Calculated properties

compound & space group & case & theory & remark & thermopower at 600 K for a doping level of 1e+18 cm⁻³ [μV/K] & thermopower at 600 K for a doping level of 1e+19 cm⁻³ [μV/K] & thermopower at 600 K for a doping level of 1e+20 cm⁻³ [μV/K] & thermopower at 600 K for a doping level of 1e+21 cm⁻³ [μV/K] \\
\hline
RbC$_{2}$N$_{7}$O$_{6}$ & P-1 & n-type conduction & r2SCAN with spin–orbit coupling & The electrons are so heavy that they may hop rather than move in bands, which the calculation assumes & -774 & -575 & -377 & -180 \\
AgCdInS$_{3}$ & Cm & mobile holes (h⁺) & r2SCAN with spin–orbit coupling & The undoped crystal's own electrons and holes change the coefficient by 10 μV/K or more up to 10¹⁸ per cm³ at 600 K and up to 10¹⁹ at 900 K, and the second set's often at heavier doping and lower temperature too. Those values, of which some even have their sign reversed, hang on the gap, and on giving electrons and holes the same relaxation time. r2SCAN usually makes a gap too narrow. HSE06 gives these bands a gap of 1.25 eV & 587 & 451 & 254 & 75 \\